Calculations on KLi2I3 (space group P-4m2, No. 115) with r2SCAN+SOC yield a valence spin splitting of 8 meV, a valence spin splitting coefficient α of 0.19 eV Å and a conduction spin splitting of 0.00 meV.

With r2SCAN, we obtain for La3ZnGe3 (space group Imm2, No. 44) an electrons per atom (filled shells, Ge 4s) of 1.4, a band centre from the Fermi level (filled shells, Ge 4s) of -8.59 eV, an electrons per atom (filled shells, Ge 4p) of 3.0 and a band centre from the Fermi level (filled shells, Ge 4p) of -2.49 eV.

Calculations on Fe2ZnC (space group R3m, No. 160) with r2SCAN yield a field gradient Vzz (Zn) of -4.54 ×10²¹ V/m², a field gradient's asymmetry (Zn) of 0.00, a quadrupole coupling size (Zn) of 13.4 MHz, a highest NQR line (Zn) of 4.02 MHz, a field gradient Vzz (C) of 0.42 ×10²¹ V/m² and a field gradient's asymmetry (C) of 0.00.

Calculations on hausmannite (trimanganese tetroxide) with r2SCAN+U yield an electrons per atom (filled shells, Mn 3d) of 5.0, a band centre from the valence band top (filled shells, Mn 3d) of -3.29 eV, an electrons per atom (filled shells, O 2p) of 5.1 and a band centre from the valence band top (filled shells, O 2p) of -3.82 eV.

With r2SCAN, we obtain for La6Cu2Ag (space group Immm, No. 71) a volume of 29.8 Å³/atom.

Calculations on U3Ru4Al12 (space group P63/mmc, No. 194) with r2SCAN yield a states at the Fermi level of 0.47 per eV per atom.

Calculations on Ag2Ta4O11 (space group R-3c, No. 167) with r2SCAN yield a mean electron effective mass of 0.54 m_e.

With r2SCAN+U, we obtain for perovskite MnVO3 (space group Pnma) a log moment slope with log volume of 0.23 and a hydrostatic bulk modulus of 196 GPa.

With r2SCAN, we obtain for Cu12Al3Si (space group P4/mmm, No. 123) a calculated band gap of 0.00 eV.

With r2SCAN, we obtain for Pb4ScSb3O13 (space group R3m, No. 160) a bulk over shear modulus of 1.84, a longitudinal sound speed of 5.47 km/s, a transverse sound speed of 3.07 km/s, a mean sound speed of 3.42 km/s, a Debye temperature of 421 K and a minimum lattice thermal conductivity of 1.1 W/(m K).

Calculations on MoMnGaC (space group P-6m2, No. 187) with r2SCAN yield a states at the Fermi level of 0.54 per eV per atom.

Calculations on C10H12Br4CoN2 (space group P-1, No. 2) with r2SCAN+rVV10 shifted to the HSE06 gap yield a refractive index at 589 nm (at 39° from c) of 1.65, a refractive index at 589 nm (at 37° from b) of 1.80 and a refractive index at 589 nm (at 10° from a) of 1.82.